DFT results

At the rev-vdW-DF2 level, the transition-state structure for O diffusing into the Rh(111) slab (the most weakly bound atom of an adsorbed layer of 14.2 O atoms/nm² (8 per cell), with the others left on the surface, between its most stable site up to 2.15 Å deep and that 2.15 to 4.3 Å deep) shows a frequency ν of the softer of the two O vibrations perpendicular to the diffusion path, host held fixed of 552 cm⁻¹ and an O vibrational frequency (higher of two transverse modes, frozen lattice) of 708 cm⁻¹.